Simulation summary

- ferroelectric perovskite CdTiO$_{3}$ (Pna2$_{1}$): r²SCAN net moment 0.00 μB per atom
- CdSc2O4 (Fd-3m): r²SCAN net moment 0.00 μB per atom
- Ca3AlN3 (P21/c): r²SCAN net moment 0.00 μB per atom
- ZrGeTe3 (C2/m): r²SCAN+rVV10 net moment 0.00 μB per atom